Within r²SCAN, In₃GaAsN₂Sb (Cm) (remark: doubtful: the cell and its end members may not have kept one structure) is found to have an enthalpy of mixing ΔH_mix from the Cm end members In₃GaAs₃Sb and In₃GaN₃Sb of -7.376 meV atom⁻¹.
In₃GaAs₂NSb (Cm) was studied in HSE06 (remark: doubtful: it includes the strain energy of another functional's geometry), where its enthalpy of mixing ΔH_mix from the Cm end members In₃GaAs₃Sb and In₃GaN₃Sb equals 144.9 meV atom⁻¹.